Computed values

Q: What does DFT-HSE06 give for RbPmTe4 (rubidium promethium telluride) [P4/nbm, no. 125] (remark: 4f levels left out)?
A: The computed band gap is 0.76 eV.

Q: What does DFT-HSE06 give for the Fe-Pd-In compound FePd9In2 [P4/mmm, no. 123]?
A: The computed band gap is 0.00 eV.

Task: estimate the DFT-r2SCAN result for CsAcPtO3 (cesium actinium platinum oxide) [C2/m, no. 12].
Answer: computed band gap 0.71 eV

Q: What does DFT-HSE06 give for Rb2Zn2O3 [C2/m]?
A: The computed band gap is 3.07 eV.

Q: What does DFT-r2SCAN give for Tl2PdF5 (thallium palladium fluoride) [P4/mmm, no. 123]?
A: The computed band gap is 1.08 eV.

Q: What does DFT-HSE06 give for Sn2TeS [Pmc21, no. 26]?
A: The computed band gap is 0.43 eV.

Task: estimate the DFT-r2SCAN result for TiO2 (titanium dioxide) [P3121, no. 152].
Answer: computed band gap 4.06 eV
In the lab, TiO2 (phase not stated) shows a band gap of 3.0 eV (298 K).

Task: estimate the DFT-HSE06 result for YAgTe2 (yttrium silver telluride) [P-421m, no. 113].
Answer: computed band gap 1.45 eV

Q: What does DFT-HSE06 give for SrAgZn2F8 (strontium silver zinc fluoride) [I-4, no. 82]?
A: The computed band gap is 2.30 eV.

Task: estimate the DFT-HSE06 result for Er2O2Se (erbium oxyselenide) [P-3m1, no. 164] (remark: 4f levels left out).
Answer: computed band gap 3.14 eV

Task: estimate the DFT-r2SCAN result for the Sr-In-Bi compound Sr5In2Bi [I4/mcm, no. 140].
Answer: computed band gap 0.00 eV

Q: What does DFT-HSE06 give for CaCuScSe3 [P21/m]?
A: The computed band gap is 1.23 eV.